First-principles data

According to hybrid DFT (HSE06), substitutional Hg on the Ge site in rutile germanium oxide (space group P4_2/mnm) (net spin 0 μB at charge +2 and 1 μB at charge +1) (remark: such energies were too low in their lab check) has a classical (Franck-Condon) emission energy for radiative electron capture at charge +2 of 2.83 eV and a vertical photoionisation energy for hole release from charge state +2 of 0.94 eV. According to DD-r2SCAN, Si on Hf's site next to a vacancy of O in HfZrO4 (space group Pc) (on the O site with 2 Hf + 1 Zr neighbours at a mean 2.11 Å, net spin 0 μB at charge 0 and 1 μB at charge -1, in a metastable form at charge 0) (remark: the host also self-traps holes; such values missed their lab check) has a vertical emission energy for radiative capture of a hole by the defect in charge state -1 of 3.91 eV and a vertical photoionisation energy for hole release from charge state 0 of 6.11 eV.